First-principles data

Crystal & System & Theory & Remark & Reaction barrier referenced to the separately adsorbed reactants [eV] \\
\hline
reaction tmm* + O* → CH2C(CH)CH2* + OH* on Mo(111) & tmm: trimethylenemethane & r²SCAN+rVV10//rev-vdW-DF2 & the same calculation in rev-vdW-DF2 missed its lab check & 1.18 \\